First-principles data

Co₃Fe₂Th (No. 65)
functional: r²SCAN
volume per atom: 14.8 Å3/atom